DFT results

At the LAK on r²SCAN geometries level, an In atom (bonded to 5 O; 2.52 Å from the defect) at an O vacancy with one H 2.6 Å away (charge -1; as H on metal; the missing O was bonded to 4 In; the metals nearest to the vacant site are In at 1.8 Å, In at 2.1 Å, In at 2.3 Å, In at 3.0 Å and In at 3.9 Å) in a-In2O3 (remark: such values missed their lab check, which had only other elements; a learned potential made the glass; it may ionize in a larger cell; metals trap two of the electrons, and in HSE06 such forms are almost never as stable as charge +1) shows a C_Q(¹¹⁵In) of -183 MHz.
According to r²SCAN, an In atom (bonded to 5 O at 2.09 to 2.22 Å) in amorphous InZnO_x (In/Zn = 1/5) (defect-free quenched configuration #3) (remark: such values missed their lab check, which had only other elements; a learned potential made the glass) has a C_Q(¹¹⁵In) of 148 MHz and a quadrupole asymmetry parameter η of 0.42.
At the HSE06 on r²SCAN geometries level, an In atom (bonded to 5 O; 3.60 Å from the defect) at interstitial H (charge -1; as H on metal; nearest metals Zn at 1.6 Å, In at 2.0 Å, In at 2.7 Å, Zn at 2.7 Å and Zn at 2.8 Å) in amorphous In-Zn oxide (In:Zn = 1:1) (remark: such values missed their lab check, which had only other elements; a learned potential made the glass; usually not the lowest form at this charge; includes a lasting rearrangement of the glass) shows a C_Q(¹¹⁵In) of -224 MHz.
According to r²SCAN, an In atom (bonded to 5 O; 2.97 Å from the defect) at an O vacancy with one H 2.2 Å away (charge -1; as H on metal; the missing O was bonded to 1 In and 2 Ga; the metals nearest to the vacant site are Ga at 1.0 Å, Ga at 1.8 Å, In at 2.7 Å, In at 3.0 Å and Zn at 3.4 Å) in amorphous In-Ga-Zn oxide (In:Ga:Zn = 2:1:1) (remark: such values missed their lab check, which had only other elements; a learned potential made the glass; metals trap two of the electrons, and in HSE06 such forms are almost never as stable as charge +1) has a C_Q(¹¹⁵In) of 181 MHz and a quadrupole asymmetry parameter η of 0.75.
At the r²SCAN level, an In atom (bonded to 5 O and 1 H; to 6 O without the defect; 2.16 Å from the defect) at an O vacancy holding two H (charge +2; as one H on metal and a hydroxyl; the missing O was bonded to 1 In, 2 Ga and 1 Zn; nearest metals Ga at 1.8 Å, Ga at 2.3 Å, In at 2.4 Å, Zn at 2.8 Å and Ga at 3.4 Å) in amorphous In-Ga-Zn oxide (In:Ga:Zn = 2:3:1) (remark: such values missed their lab check, which had only other elements; a learned potential made the glass) shows a C_Q(¹¹⁵In) of 267 MHz and a quadrupole asymmetry parameter η of 0.20.
At the r²SCAN level, an In atom (bonded to 5 O at 2.02 to 2.23 Å) in amorphous InGaZnO_x (In/Ga/Zn molar ratio 4/1/1) (defect-free quenched configuration #6) (remark: such values missed their lab check, which had only other elements; a learned potential made the glass; the sign means little, as η is near 1) shows a C_Q(¹¹⁵In) of -164 MHz and a quadrupole asymmetry parameter η of 0.92.
At the HSE06 on r²SCAN geometries level, an In atom (bonded to 5 O at 2.03 to 2.24 Å) in amorphous InGaZnO_x (In/Ga/Zn molar ratio 5/1/3) (defect-free quenched configuration #6) (remark: such values missed their lab check, which had only other elements; a learned potential made the glass) shows a C_Q(¹¹⁵In) of -341 MHz.
According to HSE06 on r²SCAN geometries, an In atom (bonded to 5 O; 2.76 Å from the defect) at interstitial H (charge -1; as a hydroxyl; nearest metals Zn at 2.6 Å, Zn at 2.6 Å, In at 2.6 Å, In at 2.8 Å and In at 2.8 Å) in amorphous In-Ga-Zn oxide (In:Ga:Zn = 2:1:3) (remark: such values missed their lab check, which had only other elements; a learned potential made the glass; it may ionize in a larger cell; metals trap two of the electrons, and in HSE06 such forms are almost never as stable as charge +1; includes a lasting rearrangement of the glass) has a C_Q(¹¹⁵In) of -181 MHz.
At the r²SCAN level, an In atom (bonded to 5 O at 2.11 to 2.24 Å) in amorphous InGaO_x (In/Ga = 2/1) (defect-free quenched configuration #3) (remark: such values missed their lab check, which had only other elements; a learned potential made the glass) shows a C_Q(¹¹⁵In) of 131 MHz and a quadrupole asymmetry parameter η of 0.66.
According to r²SCAN, an In atom (bonded to 6 O; 3.63 Å from the defect) at an O vacancy holding one H (charge +1; as H on metal; the missing O was bonded to 1 Ga and 2 Zn; nearest metals Ga at 1.9 Å, Zn at 1.9 Å, Zn at 2.5 Å, Ga at 3.3 Å and Zn at 3.4 Å) in amorphous InGaZnO_x (In/Ga/Zn molar ratio 1/1/2) (remark: such values missed their lab check, which had only other elements; a learned potential made the glass) has a C_Q(¹¹⁵In) of -123 MHz and a quadrupole asymmetry parameter η of 0.76.
According to r²SCAN, an In atom (bonded to 5 O; to 6 O without the defect; 2.53 Å from the defect) at an O vacancy holding one H (charge -1; as H on metal; the missing O was bonded to 3 In and 1 Zn; nearest metals In at 1.7 Å, Zn at 1.7 Å, In at 2.1 Å, In at 2.5 Å and Ga at 3.6 Å) in a-InGaZnO4 (remark: such values missed their lab check, which had only other elements; a learned potential made the glass; it may ionize in a larger cell; metals trap two of the electrons, and in HSE06 such forms are almost never as stable as charge +1) has a C_Q(¹¹⁵In) of 147 MHz and a quadrupole asymmetry parameter η of 0.87.
According to HSE06 on r²SCAN geometries, an In atom (bonded to 6 O; 2.09 Å from the defect) at an O vacancy (charge +2; the missing O was bonded to 1 In and 2 Ga; nearest metals Ga at 1.9 Å, Ga at 2.1 Å, In at 2.1 Å, In at 3.3 Å and Ga at 3.5 Å) in amorphous InGaZnO_x (In/Ga/Zn molar ratio 3/2/1) (remark: such values missed their lab check, which had only other elements; a learned potential made the glass; includes a lasting rearrangement of the glass) has a C_Q(¹¹⁵In) of 222 MHz.
According to r²SCAN, an In atom (bonded to 5 O at 2.10 to 2.35 Å) in amorphous In-Ga-Zn oxide (In:Ga:Zn = 5:1:6) (defect-free, quenched sample 7) (remark: such values missed their lab check, which had only other elements; a learned potential made the glass) has a C_Q(¹¹⁵In) of -218 MHz and a quadrupole asymmetry parameter η of 0.84.
At the r²SCAN level, an In atom (bonded to 5 O; 3.90 Å from the defect) at an O vacancy holding two H (charge 0; as two H on metals; the missing O was bonded to 2 In and 1 Ga; nearest metals In at 1.8 Å, Ga at 2.0 Å, In at 2.9 Å, Zn at 3.1 Å and In at 3.3 Å) in amorphous In-Ga-Zn oxide (In:Ga:Zn = 3:1:1) (remark: such values missed their lab check, which had only other elements; a learned potential made the glass; includes a lasting rearrangement of the glass) shows a C_Q(¹¹⁵In) of -259 MHz and a quadrupole asymmetry parameter η of 0.60.
At the HSE06 on r²SCAN geometries level, an In atom (bonded to 5 O; 2.94 Å from the defect) at an O vacancy (charge +2; the missing O was bonded to 3 In and 1 Zn; nearest metals In at 2.0 Å, Zn at 2.2 Å, In at 2.2 Å, In at 2.9 Å and Zn at 3.1 Å) in amorphous InGaZnO_x (In/Ga/Zn molar ratio 10/1/1) (remark: such values missed their lab check, which had only other elements; a learned potential made the glass; includes a lasting rearrangement of the glass) shows a C_Q(¹¹⁵In) of -209 MHz.
At the r²SCAN level, an In atom (bonded to 5 O; 3.44 Å from the defect) at an O vacancy (charge +2; the missing O was bonded to 3 In; nearest metals In at 2.5 Å, In at 2.6 Å, In at 2.6 Å, In at 3.4 Å and In at 3.4 Å) in amorphous In-Zn oxide (In:Zn = 5:1) (remark: such values missed their lab check, which had only other elements; a learned potential made the glass) shows a C_Q(¹¹⁵In) of -289 MHz and a quadrupole asymmetry parameter η of 0.73.